* Au(NO2)(NO3)4 (space group P2_1/c), (1 0 -1) slab: r²SCAN surface energy per unit area 0.1 J m⁻²
* SrCaYRuO6 (space group Pc), (0 0 1) slab: r²SCAN surface energy per unit area 1.2 J m⁻²
* Sr (space group Fm-3m), (110) surface: r²SCAN surface energy per unit area 0.5 J m⁻²
* MgCd2Te3 (space group Imm2), (310) surface: r2SCAN+rVV10 surface energy per unit area 0.5 J m⁻²
* FeCo4Ni4 (space group I4/mmm), (2 1 1) slab: r²SCAN surface energy per unit area 2.6 J m⁻²
* TlSc4S3 (space group P6_3/mmc), (10-12) slab: r²SCAN surface energy per unit area 1.0 J m⁻²
* NiAs-type PdSb, (10-11) slab: r²SCAN surface energy per unit area 0.8 J m⁻²
* SrMgSn (space group Pnma), (1 0 1) slab: r²SCAN surface energy per unit area 0.7 J m⁻²